Calculated properties

crystal & symmetry & case & functional & remark & result \\
\hline
ordered Mg0.5Cd0.25Hg0.25Te & P3m1 & - & DD-PBE0 & - & calculated widest gap in the density of states around EF 1.335 eV; calculated energy of the lowest unoccupied state relative to the highest occupied state 1.335 eV \\
Pt3Pd2 & - & (110)-cut slab, approx. thickness: 8 Å, orientation: {100} (parent cubic basis), substitution: Ni for outermost Pd & DFT-PBEsol & - & net magnetization 0.33 μ_B/atom \\
Li2Ba2ZrS5 & C2/m & (010) surface, 4.0 Å film & DFT-HSE06 & - & electron affinity (EA) 2.44 eV \\
lutetium orthotantalate & P21/c & - & B3LYP & - & calculated widest gap in the density of states around EF 5.736 eV; calculated energy of the lowest unoccupied state relative to the highest occupied state 5.736 eV \\
Cs2TaBr4I2 & I4/mmm & - & vdW-DF2 & - & average volume per atom 40.1 Å³/atom \\
LuVO3 & Pnma & (100) surface plane, 5.5 Å slab & DFT-PBEsol & - & density of states N(E) averaged over approximately EF ± 0.2 eV 0.571 states/eV per atom; spin polarization around the Fermi energy 99.79 % \\
BaAuGa2 & - & (001)-cut slab, around 14 Å in thickness, indices relative to the ordered structure's axes, outermost Ga exchanged for Cd & DFT-r2SCAN & - & workfunction 3.52 eV \\
ordered ScP0.25As0.25Sb0.5 & Imma & - & DFT-r2SCAN & - & D_calc 4.873 g/cm3; average distance from each atom to its closest neighbor 2.770 Å; lattice parameter a 7.944 Å; lattice parameter b 11.30 Å; c 8.038 Å; average nearest-neighbor distance around Sb (CN = 6) 2.882 Å \\
delafossite ScCuO2 & R-3m & scandium-site strontium, site fraction 1/7 & r²SCAN+D3(BJ) & - & total magnetic moment per cell 1 μ_B; largest on-site spin moment 0.136 μ_B \\
Y3Ru2Ge4 & C2/m & (010) surface plane, 4.3 Å slab & DFT-r2SCAN & - & specific surface energy 1.53 J m-2 \\
HfAu2Al & P63/mmc & - & r²SCAN+SOC & - & density of states N(E) averaged over approximately EF ± 0.2 eV 0.452 states/eV per atom \\
CdTaNbO6 & Cm & - & DFT (LDA) & doubtful: it includes the strain energy of another functional's geometry & heat of formation -2.73 eV per atom \\
CsCuS & Cmcm & neutral sulfur-on-copper antisite defect, 36-atom cell, μi = μi(pure element) & DFT-r2SCAN & doubtful & defect formation enthalpy ΔHf 0.74 eV \\
CsCrSe2 & R3m & - & r²SCAN+rVV10 & - & largest on-site spin moment 3.133 μ_B \\
V2WSi2 & - & (100)-cut slab, with a thickness of about 10 Å, orientation given in the ordered crystal's own axes & MS0 & - & calculated VBM–CBM gap 0.00 eV \\
BaLa2Co & P-3m1 & (11-20) surface plane, 6.1 Å slab & DFT-r2SCAN & - & workfunction 2.44 eV \\